| formula | space group | system | functional | remark | result |
|---|---|---|---|---|---|
| Ir2Al8Ge | C2/m | Sn substituting for Al (15-fold site), 6.25% Sn | HSE06 | - | density of states within about 0.4 eV of the Fermi energy 0.180 states/eV per atom |
| Ag2SnSbTe4 | P2/m | Mn substituting for Sb, 1 in 4 | r2SCAN | - | density of states within about 0.4 eV of the Fermi energy 0.304 states/eV per atom; spin polarization P close to the Fermi level 12.12 %; net μ_spin per cell 4.663 μB; maximum local spin moment 4.531 μB |
| TiVGe | I4/mmm | neutral Ti-on-Ge antisite, 30-atom cell | PBEsol | - | density of states within about 0.4 eV of the Fermi energy 0.706 states/eV per atom |
| tetragonal La2RhAgBi4 | P-4m2, No. 115 | neutral antisite La on the Ag sublattice (LaAg), 32-atom cell | PBEsol | - | density of states within about 0.4 eV of the Fermi energy 0.599 states/eV per atom |
| D022 VAl3 | I4/mmm | Zr substituting for Al (site 2 of 2), 3.7% Zr | r2SCAN | - | density of states within about 0.4 eV of the Fermi energy 0.301 states/eV per atom |
| C15 TaV2 | - | Sc substituting for vanadium (Sc_V), 1 in 16 | r2SCAN | - | density of states within about 0.4 eV of the Fermi energy 1.306 states/eV per atom |
| CoAlSi | P21/m | Pd substituting for Co, 1 in 12 | SOGGA11 | - | density of states within about 0.4 eV of the Fermi energy 0.464 states/eV per atom |
| rhombohedral Ag4Sn3Se8 | R-3m, No. 166 | neutral Sn vacancy defect (VSn), 30-atom cell | BEEF-vdW | - | density of states within about 0.4 eV of the Fermi energy 0.380 states/eV per atom |
| tetragonal Ni2AlO4 | I41/amd, No. 141 | neutral Al vacancy defect (VAl), 28-atom cell | HSE06 | - | density of states within about 0.4 eV of the Fermi energy 0.103 states/eV per atom; spin polarization P close to the Fermi level 100 %; net μ_spin per cell 9 μB; maximum local spin moment 1.374 μB |
| trigonal VSn2Pt2Se10 | P-3m1, No. 164 | neutral vanadium self-interstitial, 45-atom cell | LDA | - | density of states within about 0.4 eV of the Fermi energy 0.434 states/eV per atom; spin polarization P close to the Fermi level 46.58 %; net μ_spin per cell 6.684 μB; maximum local spin moment 1.752 μB |
| Mg2PdBi | P4/mmm | Ag substituting for Mg, 1 in 16 | r2SCAN | - | density of states within about 0.4 eV of the Fermi energy 0.326 states/eV per atom |
| tetragonal La2Cu3AuAs4 | P-4m2, No. 115 | - | HISS | doubtful | density of states within about 0.4 eV of the Fermi energy 0.115 states/eV per atom |
| monoclinic Sc2FeSi2 | C2/m, No. 12 | Pb substituting for Si (PbSi) (3-fold site), 1 in 12 | HSE12 | - | density of states within about 0.4 eV of the Fermi energy 0.299 states/eV per atom |
| Pt2Se3Te | P3m1 | neutral Pt vacancy (site 2 of 4), 36-atom cell | vdW-DF-cx | - | density of states within about 0.4 eV of the Fermi energy 0.343 states/eV per atom |
| Mn5Si3-type Zr5Si3 | - | In substituting for Si (InSi), 1 in 12 | LDA | - | density of states within about 0.4 eV of the Fermi energy 0.552 states/eV per atom |
| trigonal Nb3Si5C8 | P3m1, No. 156 | N substituting for C (NC) (site 4 of 8), 12.5% N | r2SCAN+rVV10 | - | density of states within about 0.4 eV of the Fermi energy 0.393 states/eV per atom |